With DFT-r2SCAN, we obtain for Mg₃Pd₂Sn (P4/mmm, tetragonal) (remark: metallic, and in good metals electrons carry most of the heat) a Pugh's ductility index (B/G) of 3.62, a compressional wave velocity of 4.01 km s⁻¹, a transverse acoustic velocity of 1.80 km s⁻¹, a v_m of 2.03 km s⁻¹, a Debye temperature θ_D of 230 K and a theoretical minimum κ_L of 0.61 W/mK.
Calculations on N₂Sr₆Te₃ (I4/mmm, tetragonal) with r²SCAN+rVV10 yield a Pugh's ductility index (B/G) of 1.85, a compressional wave velocity of 3.91 km s⁻¹, a transverse acoustic velocity of 2.19 km s⁻¹, a v_m of 2.44 km s⁻¹, a Debye temperature θ_D of 232 K and a theoretical minimum κ_L of 0.47 W/mK.
Calculations on CeMnBr6 (P-31m) with r²SCAN+U+rVV10 yield a Pugh's ductility index (B/G) of 2.27, a compressional wave velocity of 2.19 km s⁻¹, a transverse acoustic velocity of 1.15 km s⁻¹, a v_m of 1.29 km s⁻¹, a Debye temperature θ_D of 120 K and a theoretical minimum κ_L of 0.24 W/mK.
With DFT-r2SCAN, we obtain for La2CoAu (Amm2) (remark: metallic, and in good metals electrons carry most of the heat) a Pugh's ductility index (B/G) of 3.44, a compressional wave velocity of 3.08 km s⁻¹, a transverse acoustic velocity of 1.41 km s⁻¹, a v_m of 1.59 km s⁻¹, a Debye temperature θ_D of 162 K and a theoretical minimum κ_L of 0.38 W/mK.